{"compound": "AlGaBi2V4O16", "space_group": "P1", "method": "HSE", "remark": "doubtful: it includes the strain energy of another functional's geometry", "formation energy referenced to the P-1 phases of GaBiV₂O₈ and AlBiV₂O₈ [meV per atom]": 0.649}